{"compound": "adsorbate-free Ru (0001) facet", "system": "surface Ru atom (bonded to H and 9 Ru; level with the adsorbate-free surface's top heavy atom; one of 2 alike) beside the adsorbed product of the step NMe2* → MeN=CH2* + H* (earlier: NMe2 is adsorbed alone), adsorbate coverage of 0.99 per nm²", "method": "PBEsol ΔSCF on r2SCAN+rVV10 geometries", "remark": "its lab check passed, but had no case like this; the product may have lower forms", "core-level Ru 3d5/2 binding energy (from the Fermi level, calibrated to one measured line) [eV]": 279.70, "core-level Ru 3d5/2 binding-energy shift (relative to the substrate's own line) [eV]": -0.30}